DFT results

At the HSEsol level, Cs2BeTeS (Ima2) shows a net spin moment of 0.00 μB per atom. At the r2SCAN meta-GGA level, Hf3Fe4Ge4 (Immm) shows a density of 10.28 g/cc, an energy of cohesion of 5.25 eV/atom and a N(E_F) of 0.41 per eV per atom. According to r2SCAN meta-GGA, NaRh4As2Te (P4/mmm) has a G-modulus of 44 GPa and a modulus of elasticity of 117 GPa. At the r²SCAN+U, with Gd³⁺ and U = 5 eV level, GdBi3O6 (P2/c) (U: 5, valence: 3) shows a position of the highest occupied 4f level (r2SCAN+U) of -5.1 eV and a r2SCAN+U energy of the lowest unoccupied 4f state of 6.9 eV. According to PBEsol+DMFT at 600 K with a fixed double counting, ZrFeSi (Pnma) (double counting: fixed, kelvin: 600) has a minimum of the magnetic-ion character at the VBM and at the CBM (DMFT, 0 if gapless or if the gap is set by a wide band) of 0.0 %. At the r2SCAN meta-GGA level, Sr2ScOsO6 (C2/m) shows a formation energy per atom of -2.79 eV/atom. According to r2SCAN meta-GGA, CdInAlTe4 (Pc) has an atomic volume of 35.0 Å³/atom. According to r2SCAN meta-GGA, Pb2MoO5 (C2/m) has a density of 7.01 g/cc, an energy relative to competing phases of -4 meV per atom and an energy of cohesion of 4.98 eV/atom. Experimentally, it has a density of 7.1 g/cm³ (single crystal).